DFT results

Crystal; Case; Method; Result
Br-modified hydroxylated m-HfO2(-111) (2.3 terminal + 2.3 bridging OH/nm², 0.8 OH/nm² replaced by Br); recoil ejection of Hf from the surface, kick along the outward normal to the Hf atom, which has 6 Hf-O and 1 Hf-Br bonds to the surface and lies 2.12 Å below the highest atom, 1.31 nm² cell at 0 K, one trajectory after a recoil of 22.12 eV; r²SCAN molecular dynamics; "potential energy gain after 147.75 fs 13.43 eV; potential energy gain after 203.33 fs 15.61 eV; potential energy gain after 245.93 fs 13.97 eV"
initially bare Si(111), with adatoms and rest atoms (2×2), then modified (added H: 2.6 per nm²); recoil ejection of SiH from the surface, kick along the outward normal to the group SiH as a whole, which has 3 Si-Si bonds to the surface and whose Si lies 2.86 Å below the highest atom, 1.54 nm² cell at 0 K, one trajectory after a recoil of 8.937 eV; r²SCAN molecular dynamics; "potential energy gain after 7.12 fs 0.98 eV; potential energy gain after 14.88 fs 3.18 eV; potential energy gain after 24.45 fs 5.29 eV; potential energy gain after 36.15 fs 6.41 eV; potential energy gain after 52.06 fs 6.97 eV; potential energy gain after 75.76 fs 7.34 eV"